- cubic Cu₅La in #216: PET-MAD-S 1.6 (machine-learned potential) shear modulus (Hill average) 26.90 GPa, Young's modulus (Hill average) 73.35 GPa, elastic constant C11 122.9 GPa, elastic constant C12 72.65 GPa, elastic constant C44 28.17 GPa, Poisson's ratio (Hill average) 0.363